Calculated properties

the aqueous conversion of [Mg(C5H7O2)(OH)(H2O)3] (octahedral, singlet, ligand bound by 2 carbonyl O) to [Mg(C5H7O2)(OH)(H2O)] (tetrahedral, singlet, ligand bound by 2 carbonyl O), balanced by liquid water; ligand, in any protonation state: acetylacetonate / PBE0-D3(BJ)/SMD//B3LYP-D4 with no outer waters (remark: not checked against measurements) / standard Gibbs free energy change at 25 °C: 7.4 kJ/mol
aqueous conversion of [Cu(C2H3O2)3(H2O)2]⁻ (square pyramidal, doublet, ligand bound by 3 carboxyl O) to [Cu(C2H3O2)3(H2O)]⁻ (square pyramidal, doublet, ligand bound by 4 carboxyl O), balanced by liquid water; ligand, in any protonation state: acetate / PBE0-D3(BJ)/SMD//B3LYP-D4 with no outer waters (remark: not checked against measurements) / standard Gibbs free energy change at 25 °C: -1.3 kJ/mol
the aqueous conversion of [Sb(C6H4O7)(H2O)2]⁻ (square pyramidal, singlet, ligand bound by 1 alcohol O and 2 carboxyl O) to [Sb(C6H5O7)(OH)(H2O)]⁻ (square pyramidal, singlet, ligand bound by 1 alcohol O and 2 carboxyl O, protonated at carboxyl O), balanced by liquid water; ligand, in any protonation state: citrate / ωB97M-V/SMD//B3LYP-D4 with 12 explicit outer waters and a learned potential's vibrations (remark: not checked against measurements; unsure by about 10 kJ/mol) / standard Gibbs free energy change at 25 °C: 2.0 kJ/mol
the aqueous conversion of [Co(CH2N5)(OH)(H2O)4]⁺ (octahedral, singlet, ligand bound by 1 ring N) to [Co(CH3N5)(OH)2(H2O)3]⁺ (octahedral, singlet, ligand bound by 1 ring N, protonated at ring N), balanced by liquid water; ligand, in any protonation state: 5-aminotetrazolate / ωB97M-V/SMD//B3LYP-D4 with no outer waters (remark: not checked against measurements; a structure keeps a stray imaginary mode) / standard Gibbs free energy change at 25 °C: 2.5 kJ/mol